Calculated properties

* ThGeS [No. 139]: r²SCAN (remark: without LO-TO splitting) top optical phonon 260 cm⁻¹
* InGa3N4 [No. 6], +1% uniaxial deformation along [010]: PBE (remark: without LO-TO splitting) top optical phonon 656 cm⁻¹
* ScSbSe2Te [R3m]: PBE+D3(BJ) (remark: without LO-TO splitting) top optical phonon 257 cm⁻¹
* dicopper oxide [No. 224], +3% equibiaxial strain in (001): PET-OMAD-S+D3(BJ) (machine-learned potential) (remark: without LO-TO splitting) top optical phonon 696 cm⁻¹ [experiment: unstrained Cu2O (Pn-3m): highest zone-centre phonon = 79 meV (Γ4- (Γ15-) mode)]
* InGaS2 [No. 164]: PET-OMat-S+D3(BJ) (machine-learned potential) (remark: without LO-TO splitting) top optical phonon 322 cm⁻¹
* Al2AsBi [No. 115]: PBEsol (remark: without LO-TO splitting) top optical phonon 340 cm⁻¹
* titanium monoaluminide [No. 187], P = 8 GPa: PBEsol (remark: without LO-TO splitting) top optical phonon 377 cm⁻¹
* Hf3Nb2Mo3N8 [No. 6]: PET-OMat-S (machine-learned potential) (remark: without LO-TO splitting) top optical phonon 573 cm⁻¹
* TiTa [Cmmm], +2.4% uniaxial strain along [100]: EAM (force field) (remark: without LO-TO splitting) top optical phonon 239 cm⁻¹
* CoNi3Ge2Si2 [No. 6]: PET-OMat-S (machine-learned potential) (remark: without LO-TO splitting) top optical phonon 393 cm⁻¹
* Pb2CdSn3Te6 [P4/mmm]: MACE-MPA-0 (machine-learned potential) (remark: without LO-TO splitting) top optical phonon 121 cm⁻¹
* TlGaSeTe [No. 99]: MACE-MPA-0 (machine-learned potential) (remark: without LO-TO splitting) top optical phonon 97 cm⁻¹